First-principles data

We ran LDA on r²SCAN+rVV10 geometries on an unsupported (010) nanosheet comprising 2 cationic layers of antipolar Pbca-ZrO2 (orientation given in the axes of a 10.1 × 5.3 × 5.1 Å cell, both faces clean) (remark: not checked against measurements; the film left that phase as it relaxed, and what it became depends on the search) and found that its surface excess energy per unit area relative to the parent crystal, averaged over both sides is 1.397 J/m^2, its total energy relative to the bulk m-phase (P21/c) is 1142.4 meV per cation and its absolute vacuum-level difference between the two surfaces is 0.00 eV.

We ran one-shot HSE06 on r²SCAN+rVV10 orbitals and geometries on a free-standing (011) film of 8 cation layers cut from polar orthorhombic (Pca21) HfO2 (polar axis c, with 3 NH3 taken up on each face per 37 Å² cell) (remark: not checked against measurements; includes the effect of the field from its faces' net charge) and found that its surface excess energy per unit area relative to the parent crystal and gaseous NH3 at 0 K, averaged over both sides is 0.587 J/m^2 and its energy with respect to the bulk monoclinic (P21/c) phase and isolated NH3 at 0 K is 242.0 meV per cation.

We ran LDA on r²SCAN+rVV10 geometries on a free-standing (100) film of 6 cation layers cut from tetragonal (P42/nmc) Hf0.5Zr0.5O2 (indexed on a 3.6 × 3.6 × 5.2 Å cell, Hf and Zr in alternate planes, bare) (remark: not checked against measurements; the film left that phase as it relaxed, and what it became depends on the search) and found that its surface excess energy per unit area relative to the parent crystal, averaged over both sides is 1.426 J/m^2, its total energy relative to the bulk m-phase (P21/c) is 634.9 meV per cation and its absolute vacuum-level difference between the two surfaces is 0.00 eV.